* GaBNP (R3m), (11-20) surface, 6.4 Å film: PBE+D4 (remark: doubtful: it includes the strain energy of another functional's geometry) surface energy σ 1.63 J/m^2
* TiNiGe(001) surface (Pnma), film thickness 14.1 Å: SevenNet-l3i5 (machine-learned potential) surface energy σ 1.84 J/m^2